DFT results

Formula & Symmetry & Method & Mean atomic volume [Å3/atom] \\
\hline
N$_{4}$Nb$_{2}$Y & Cmcm & r2SCAN & 12 \\